Calculated properties

Within r2SCAN meta-GGA, trigonal Cu₂ScInO₄ (P3̄m1, No. 164) is found to have an in-plane (ab) electron effective mass of 0.46 mₑ and an electron mass parallel to the c-axis of 0.91 mₑ.
PbHfGeO5 (C2/c) was studied in r2SCAN meta-GGA, where its electron m* at 6° relative to the a–b plane normal equals 0.69 mₑ, its effective mass mn* for electrons 6° away from the a axis equals 1.1 mₑ and its electron effective mass along [010] equals 5.1 mₑ.
Within r2SCAN meta-GGA, rhombohedral Rb₂ZrW₃O₁₂ (R3̄m, No. 166) is found to have an in-plane (ab) electron effective mass of 0.99 mₑ.
Within r2SCAN meta-GGA, LiAuGa2S4 (I-4) is found to have an in-plane (ab) electron effective mass of 0.22 mₑ and an electron mass parallel to the c-axis of 0.24 mₑ.
magnesium titanate perovskite (Pnma, No. 62) was studied in r2SCAN meta-GGA, where its me* along a equals 1.1 mₑ, its electron mass parallel to the c-axis equals 1.3 mₑ and its electron effective mass along [010] equals 1.3 mₑ.
Within r2SCAN meta-GGA, tetragonal BaNd₂PtO₅ (P4/mbm, No. 127) is found to have an in-plane (ab) electron effective mass of 0.67 mₑ and an electron mass parallel to the c-axis of 0.91 mₑ.
CsBePO4 (Pnma) was studied in r2SCAN meta-GGA, where its electron mass parallel to the c-axis equals 0.45 mₑ, its electron effective mass along [010] equals 0.47 mₑ and its me* along a equals 0.60 mₑ.
Within r2SCAN meta-GGA, Ag6InF12 (R-3) is found to have an in-plane (ab) electron effective mass of 6.8 mₑ and an electron mass parallel to the c-axis of 12 mₑ.
Within r2SCAN+rVV10, rhombohedral C₂₁H₂₁OP (R3, No. 146) is found to have an in-plane (ab) electron effective mass of 3.2 mₑ and an electron mass parallel to the c-axis of 1.1 mₑ.
Within r2SCAN meta-GGA, tetragonal ZnIrSbO₆ (P4₂nm, No. 102) is found to have an in-plane (ab) electron effective mass of 2.1 mₑ and an electron mass parallel to the c-axis of 19 mₑ.
Within r2SCAN meta-GGA, monoclinic AgCrZrS₄ (P2/m, No. 10) is found to have an electron effective mass along [010] of 0.28 mₑ, a me* at 2° from [101] of 0.74 mₑ and a me* at 5° from [101̄] of 23 mₑ.
RbScPuCl6 (P-31c) was studied in r2SCAN+rVV10, where its in-plane (ab) electron effective mass equals 17 mₑ.
BiFe2GaO6 (C2/c) was studied in r2SCAN+U, where its me* at 8° from [101] equals 1.4 mₑ, its electron effective mass along [010] equals 2.4 mₑ and its me* at 16° from [101̄] equals 2.9 mₑ.
Within r2SCAN+U, monoclinic ZnNiSi₂O₆ (C2/c, No. 15) is found to have an effective mass mn* for electrons 17° away from the a axis of 0.55 mₑ and an effective electron mass m*e (⊥ to that direction) of 0.49 mₑ.
Within r2SCAN+U+rVV10, monoclinic CoFe₂Br₈ (C2/m, No. 12) is found to have an electron effective mass along [010] of 11 mₑ and a me* at 16° from [101] of 12 mₑ.
Within r2SCAN+rVV10, triclinic C₃₀H₂₄Cl₂CuN₄O₂ (P1̄, No. 2) is found to have an effective mass of conduction electrons along a direction inclined 13° to the reciprocal lattice vector a* of 4.0 mₑ, an effective electron mass along a direction 6° from [010] of 10 mₑ and an electron m* at 4° relative to the a–b plane normal of 39 mₑ.
rhombohedral Mg₈Mn₃O₁₁ (R3̄m, No. 166) was studied in r2SCAN+U, where its in-plane (ab) electron effective mass equals 0.40 mₑ and its electron mass parallel to the c-axis equals 0.69 mₑ.
rhombohedral ordered Na₀.₇₅Li₀.₂₅TlBr₂ (R3̄m, No. 166) was studied in r2SCAN+rVV10, where its in-plane (ab) electron effective mass equals 0.58 mₑ and its electron mass parallel to the c-axis equals 0.44 mₑ.
rhombohedral HoH₂Br (R3̄m, No. 166) was studied in r2SCAN+rVV10, where its in-plane (ab) electron effective mass equals 0.75 mₑ and its electron mass parallel to the c-axis equals 0.98 mₑ.
Within r2SCAN+rVV10, orthorhombic V(SO₄)F₃ (Pbcn, No. 60) is found to have an electron mass parallel to the c-axis of 1.5 mₑ and an electron effective mass along [010] of 11 mₑ.
Within r2SCAN+rVV10, trigonal Pb₂SnAs₂S₆ (P3̄, No. 147) is found to have an in-plane (ab) electron effective mass of 0.75 mₑ and an electron mass parallel to the c-axis of 0.76 mₑ.
monoclinic C₈H₁₃NO₃S (P2₁, No. 4) was studied in r2SCAN+rVV10, where its me* at 6° from [101] equals 1.9 mₑ and its me* at 13° from [101̄] equals 3.0 mₑ.
orthorhombic Ba₂Sn₃Sb₆ (Pnma, No. 62) was studied in r2SCAN+rVV10, where its electron effective mass along [010] equals 0.19 mₑ, its electron mass parallel to the c-axis equals 0.62 mₑ and its me* along a equals 0.64 mₑ.
monoclinic CsTl₂MoCl₈ (P2/m, No. 10) was studied in r2SCAN+U+rVV10, where its me* along [101] equals 0.85 mₑ and its electron effective mass along [010] equals 1.9 mₑ.
trigonal NaYZnCl₆ (P3̄1c, No. 163) was studied in r2SCAN+rVV10, where its in-plane (ab) electron effective mass equals 1.2 mₑ and its electron mass parallel to the c-axis equals 3.8 mₑ.
NaCd2AlSe4 (I-42m) was studied in r2SCAN+rVV10, where its in-plane (ab) electron effective mass equals 0.17 mₑ and its electron mass parallel to the c-axis equals 0.19 mₑ.
Within r2SCAN meta-GGA, monoclinic Tm₂CuB₄O₁₀ (P2₁/c, No. 14) is found to have a me* at 12° from [101] of 10 mₑ, an electron effective mass along [010] of 22 mₑ and a me* at 26° from [101̄] of 26 mₑ.
CaRuF6 (R-3) was studied in r2SCAN meta-GGA, where its in-plane (ab) electron effective mass equals 22 mₑ and its electron mass parallel to the c-axis equals 13 mₑ.
Within r2SCAN meta-GGA, triclinic Sr₁₄Nb₆O₂₉ (P1, No. 1) is found to have an effective mass of conduction electrons along a direction inclined 9° to the reciprocal lattice vector a* of 2.1 mₑ and an effective electron mass along a direction 8° from [010] of 5.4 mₑ.
Within r2SCAN meta-GGA, monoclinic NaScSiS₄ (P2₁/m, No. 11) is found to have an electron effective mass along [010] of 0.99 mₑ, an effective mass mn* for electrons 2° away from the a axis of 1.4 mₑ and an electron m* at 2° relative to the a–b plane normal of 22 mₑ.
Within r2SCAN+rVV10, hexagonal LaCeH₂I₄ (P6̄m2, No. 187) is found to have an in-plane (ab) electron effective mass of 43 mₑ.
Cu4TiS4 (I-42m) was studied in r2SCAN meta-GGA, where its in-plane (ab) electron effective mass equals 1.6 mₑ and its electron mass parallel to the c-axis equals 0.94 mₑ.